DFT results

Formula & Case & Theory & Remark & Removal energy (at the easiest site found, with any ligands taken from the surface) [eV] \\
\hline
α-quartz SiO2(10-10) with 7.6 vicinal silanols per nm², after adsorbing 6.1 HCl per nm² & removal of one surface atom as SiCl4(g), surface unit cell of 1.31 nm² & r2SCAN+rVV10 & not checked against measurements; an upper bound & 5.10 \\